Task: estimate the PET-OMat-S (machine-learned potential) result for Al<sub>2</sub>SiSe (I-42d).
Answer: Voigt–Reuss–Hill shear modulus 34.91 GPa, polycrystalline Young's modulus (Hill) 87.27 GPa, C<sub>11</sub> 89.45 GPa, C<sub>12</sub> 43.89 GPa, C<sub>13</sub> 40.48 GPa and C<sub>33</sub> 94.61 GPa

Task: estimate the r2SCAN result for In<sub>2</sub>BiP (P-4m2).
Answer: Voigt–Reuss–Hill shear modulus 22.09 GPa, polycrystalline Young's modulus (Hill) 57.36 GPa, frequency of the highest optical mode at Γ in the computed cell 272.8 cm^-1, mixing energy relative to InP and InBi in the F-43m structure 85.54 meV per atom, Voigt-Reuss-Hill Poisson ratio ν<sub>VRH</sub> 0.298 and aggregate compressional wave velocity V<sub>P</sub> 3.532 km/s

Q: What does PBEsol give for NaAgLiSb (P6<sub>3</sub>mc)?
A: The Voigt–Reuss–Hill shear modulus is 17.50 GPa, the polycrystalline Young's modulus (Hill) is 45.62 GPa, the frequency of the highest optical mode at Γ in the computed cell is 334.2 cm^-1, the Voigt-Reuss-Hill Poisson ratio ν<sub>VRH</sub> is 0.304, the aggregate compressional wave velocity V<sub>P</sub> is 3.504 km/s and the polycrystalline transverse sound velocity is 1.860 km/s.

Q: What does PET-OMAD-S (machine-learned potential) give for CdAs2 (I4122) (at 3 GPa)?
A: The Voigt–Reuss–Hill shear modulus is 18.40 GPa, the polycrystalline Young's modulus (Hill) is 49.87 GPa, the C<sub>11</sub> is 59.76 GPa, the C<sub>12</sub> is 50.97 GPa, the C<sub>13</sub> is 51.83 GPa and the C<sub>33</sub> is 106.1 GPa.

Task: estimate the SevenNet-0 (machine-learned potential) result for Sr5Sb2OTe (P4/mmm).
Answer: Voigt–Reuss–Hill shear modulus 12.98 GPa, polycrystalline Young's modulus (Hill) 34.82 GPa, C<sub>11</sub> 69.58 GPa, C<sub>12</sub> 26.46 GPa, C<sub>13</sub> 20.93 GPa and C<sub>33</sub> 56.69 GPa

Q: What does PET-MAD-S 1.6 (machine-learned potential) give for Ti3Mo5 (Fmmm)?
A: The Voigt–Reuss–Hill shear modulus is 54.82 GPa, the polycrystalline Young's modulus (Hill) is 147.9 GPa, the Voigt-Reuss-Hill Poisson ratio ν<sub>VRH</sub> is 0.349, the aggregate compressional wave velocity V<sub>P</sub> is 5.379 km/s, the polycrystalline transverse sound velocity is 2.591 km/s and the θ<sub>D</sub> from elastic constants is 345.3 K.

Q: What does PET-OMat-S (machine-learned potential) give for Ta<sub>5</sub>Rh (Cmmm)?
A: The Voigt–Reuss–Hill shear modulus is 58.49 GPa, the polycrystalline Young's modulus (Hill) is 160.1 GPa, the Voigt-Reuss-Hill Poisson ratio ν<sub>VRH</sub> is 0.368, the aggregate compressional wave velocity V<sub>P</sub> is 4.194 km/s, the polycrystalline transverse sound velocity is 1.914 km/s and the θ<sub>D</sub> from elastic constants is 247.5 K.

Task: estimate the PBEsol result for Sr<sub>2</sub>AlAsO<sub>6</sub> (Fm-3m).
Answer: Voigt–Reuss–Hill shear modulus 128.1 GPa, polycrystalline Young's modulus (Hill) 310.3 GPa, Voigt-Reuss-Hill Poisson ratio ν<sub>VRH</sub> 0.211, aggregate compressional wave velocity V<sub>P</sub> 7.772 km/s and polycrystalline transverse sound velocity 4.703 km/s